DFT results

With HSE06, we obtain for Rh_Mo defect in a free-standing 2H-MoTe2 monolayer (remark: a hybrid suits the metal reservoir poorly; a lower bound, as the guest's own compounds aren't counted; not checked against measurements) a formation energy when neutral (Mo-rich, with Rh from fcc Rh) of 0.86 eV and a formation energy when neutral (Te-rich, with Rh from fcc Rh) of -0.14 eV.

With PBEsol ΔSCF on r²SCAN+rVV10 geometries, we obtain for a Hf atom (in C11H13Hf; bonded to H and 11 C, and to 3 Mo of the surface) of reacted HfCp2Me2 (split into C11H13Hf (on Mo) and CH3 (on Mo)) on pristine Mo(110) (0.89 nm⁻² coverage) (remark: not checked against measurements; other products may be lower; less sure for a transition metal in a compound) a core-level Hf 4f7/2 binding-energy shift (relative to Hf bonded to 12 C in gaseous HfCp2Me2, after adding the adsorbate-free surface's work function) of -0.80 eV.

Calculations on tetragonal (P42/nmc) ZrO2 with Nd on 6.25% of the cation sites and compensating vacancies on 1.56% of the O sites (stress-free, one quasi-random Zr30Nd2O63 cell) with PBEsol (remark: the same calculation in r2SCAN+rVV10 missed its lab check; the cell is held, and may deform if free) yield a mean static permittivity (at fixed strain) of 46.2, a lowest principal static permittivity (at fixed strain) of 26.2, a middle principal static permittivity (at fixed strain) of 49.5 and a highest principal static permittivity (at fixed strain) of 62.8.

With r²SCAN on r²SCAN+rVV10 geometries, we obtain for a C atom (bonded to 3 H and Sb; one of 3 alike) of intact adsorbed SbMe3 on pristine Cu(111) (1.14 nm⁻² coverage) a Bader charge of C (ground state) of -0.46 e, a Bader charge of C (with the core hole, counting its charge) of -1.25 e and an adsorbate's gain of Bader electrons with the core hole (which overstates the charge transfer) of 0.56.

Calculations on Cu substituting for Mo at the (112)[1-10] symmetric tilt grain boundary in C11b MoSi2 (1.22 solute atoms per nm²) with r2SCAN yield a shortest Cu-Si distance of 2.45 Å, a shortest Cu-Mo distance of 2.98 Å, a Bader charge of the Cu solute of -0.09 e and an expansion normal to the boundary, relative to the clean one of 0.00 Å.

With PBEsol, we obtain for the band of the torsion of SiH bonded to Si (mixed with the bend of H bonded to two Si; one mode per cell) at the reacting site after the step SiH2Cl* → SiH* + HCl(g) (at two bonded surface atoms (Si-SiH2Cl and Si-H)) on otherwise H-passivated (110) surface of Si (in-plane cell area of 1.3 nm²) (remark: not checked against measurements; the product may have lower forms) an infrared intensity (per cell, field normal to the surface) of 0.5 km/mol.

Calculations on gaseous (CH3)2CHNHCHNC(CH3)2 with ωB97M-V//ωB97X-D3(BJ) (remark: not checked against measurements) yield an adiabatic ionization energy of 5.21 eV.

With r2SCAN, we obtain for the P interstitial (P_{i}) in titanium disilicide (TiSi2) (space group No. 70) (a < b < c) (remark: a host atom left its site as it relaxed) a relaxation volume (192-site supercell) of 16.6 Å³, a distance from the defect atom to the nearest Si atom of 2.20 Å and a Bader charge of the P defect atom of -1.45 e.

Calculations on the intermediate in the aqueous cleavage of the Si-N bond of Si(CH3)(OH)2-NHSiH3 (a cluster model of SiCN) by acid hydrolysis with H3O⁺ (3 further explicit waters, etchant at 1 mol/L, associative path; at this point: adduct) with ωB97M-V/SMD//B3LYP-D4 yield a Si-N Wiberg bond order (bond to the leaving group) of 0.42, an intrinsic atomic orbital charge on the central Si of 1.75 e and an intrinsic atomic orbital charge on the leaving N of -0.93 e.

With r²SCAN with semicore states, we obtain for an O atom (bonded to 1 Ga and 3 Zn at 1.86 to 2.16 Å) in amorphous gallium-zinc oxide (1:2 Ga:Zn) (defect-free, melt-quenched sample 2) (remark: such values missed their lab check; a learned potential made the glass) a quadrupole coupling C_Q of ¹⁷O of 2.00 MHz.

With transition-state theory on r²SCAN+rVV10, we obtain for (1,3-cyclohexadiene)(p-cymene)ruthenium adsorbed on a full inhibitor layer of acetic acid (bound by AcOH + OH* → C2H3O2* + H2O; 3.4 per nm²) on a-SiO2 with a surface OH coverage of 4.1 per nm² (A = 1.45 nm² per cell) (remark: not checked against measurements; one patch of a glass that a learned potential made; the slab has a lower form; with estimated vibrations) a Arrhenius activation energy of molecular desorption (250 °C) of 0.76 eV, a log10 of the prefactor of molecular desorption in s⁻¹ (250 °C) of 18.9, a log10 of the rate constant of molecular desorption in s⁻¹ (150 °C) of 9.8, a log10 of the rate constant of molecular desorption in s⁻¹ (250 °C) of 11.6 and a log10 of the rate constant of molecular desorption in s⁻¹ (350 °C) of 12.8.

Calculations on gaseous InMe2(OH) (name: hydroxodimethylindium) with CCSD(T)//ωB97X-D3(BJ) (remark: not checked against measurements) yield a vertical ionization energy of 9.68 eV, an adiabatic ionization energy of 8.70 eV, an adiabatic electron affinity of 0.44 eV and an anion vertical detachment energy of 1.22 eV.